Computed values

Within MACE-MPA-0+D3(BJ) (machine-learned potential), LiLa2AuO2TeS in Pm (2 + 2 superlattice) is found to have a bulk modulus of 70 GPa.

RbZnP (rubidium zinc phosphide) in #194 was studied in PET-MAD-S 1.6+D3(BJ) (machine-learned potential), where its bulk modulus equals 43 GPa.

Within AFQMC, cubic CaSiO3 perovskite in #221 is found to have a cohesive energy of 6.094 eV per atom.

Within DFT (r2SCAN), ordered TaAs0.5P0.5 in #44 (3 + 3 superlattice) is found to have a theoretical bandgap of 0.0 eV.

A two-dimensional (2D) nanosheet of CaTlSCl (two layers, parallel, Tl over Cl) was studied in hybrid DFT (HSE06) (remark: doubtful), where its E_vac − E_CBM equals 6.1 eV.

Within DFT-PBEsol, the Ta-Ag compound TaAg in #67 is found to have an average volume per atom of 17 Å³/atom.

Within DFT (r2SCAN), RhZn2Ga in P21/m is found to have a formation energy per atom of -0.4 eV per atom.

Within DFT (r2SCAN), Ga4Se3STe2 in #8 is found to have a conduction-band effective mass of 0.38 m0.

Within hybrid DFT (HSE06), BaAg2As2 (barium silver arsenide) in #139 (remark: doubtful: it includes the strain energy of another functional's geometry) is found to have a formation energy per atom of -0.6 eV per atom.

Within MACE-MPA-0 (machine-learned potential), Cr3N in P6322 is found to have a formation energy per atom of -0.3 eV per atom.

Sc2InS (scandium indium sulfide) in #194 was studied in hybrid DFT (HSE06) (remark: doubtful: it includes the strain energy of another functional's geometry), where its formation energy per atom equals -1.3 eV per atom.

Within BEEF-vdW, NbPd4 in I4/m is found to have a density of electronic states g(E) within roughly 0.4 eV on either side of the Fermi level of 0.804 states/eV per atom.

TaCo2 in Fd-3m was studied in AM05 (remark: doubtful: it includes the strain energy of another functional's geometry), where its formation energy per atom equals -0.3 eV per atom.

the Ti-Ni-Pt compound Ti6NiPt in #210 (2 + 2 superlattice) was studied in WC (remark: doubtful: it includes the strain energy of another functional's geometry), where its formation energy per atom equals -0.4 eV per atom.

the Ta-Co-Ni-Al compound TaCoNiAl in #166 (2 + 2 superlattice) was studied in DFT (r2SCAN), where its density of electronic states g(E) within roughly 0.4 eV on either side of the Fermi level equals 0.451 states/eV per atom, its spin polarisation near the Fermi level equals -21.19 %, its G_VRH equals 75.84 GPa, its VRH Young's modulus equals 202.6 GPa, its maximum atom-resolved spin moment equals 1.323 μ_B and its Poisson's ratio (Voigt–Reuss–Hill average) equals 0.336.

ZrTiMn2Co2 in P-4m2 (2 + 2 superlattice) was studied in DFT (r2SCAN) (remark: doubtful), where its bulk modulus equals 113 GPa.

Within PET-MAD-S 1.6 (machine-learned potential), ZrNbMo2Ge2 in Pmn21 is found to have an average volume per atom of 17 Å³/atom.

Within DFT (r2SCAN), TaNbRu2Co2Al2 in #115 (2 + 2 superlattice) is found to have an average volume per atom of 14 Å³/atom.

Within DFT-PBEsol, IrPtSi2 in Pmc21 (3 + 3 superlattice) is found to have a density of electronic states g(E) within roughly 0.4 eV on either side of the Fermi level of 0.223 states/eV per atom.

the Co-Ni-Pd compound Co8NiPd in #59 (2 + 2 superlattice) was studied in DFT-PBEsol, where its density of electronic states g(E) within roughly 0.4 eV on either side of the Fermi level equals 1.101 states/eV per atom, its spin polarisation near the Fermi level equals -64.95 % and its maximum atom-resolved spin moment equals 1.738 μ_B.

Within hybrid DFT (HSE06), ordered Cd0.75Mg0.25S in #160 is found to have a formation energy per atom of -0.9 eV per atom.

the Zr-Ru-Ir compound Zr3Ru2Ir in #123 was studied in r²SCAN+rVV10, where its density of electronic states g(E) within roughly 0.4 eV on either side of the Fermi level equals 0.587 states/eV per atom.

CdHgSn2Se2 (cadmium mercury tin selenide) in #49 (1 + 1 superlattice) was studied in DFT (r2SCAN), where its average volume per atom equals 27 Å³/atom.

Within hybrid DFT (HSE06), Sr2Fe2Bi2N (strontium iron bismuth nitride) in #12 (remark: not the ground state) is found to have a theoretical bandgap of 0.0 eV.